DFT-HSE06 run on tetragonal Mn4Al3Zn [#139] finished: density of states within about 0.4 eV of the Fermi level = 0.330 states/eV per atom, spin polarisation near the Fermi level = -35.38 %, largest spin moment on one atom = 4.139 μB